Calculated properties

Task: estimate the GGA-PBE result for Lu2ScTaO7 [Ama2] (remark: doubtful: it includes the strain energy of another functional's geometry).
Answer: mixing energy relative to Lu3TaO7 and Sc3TaO7 in the C2221 structure -10.57 meV/atom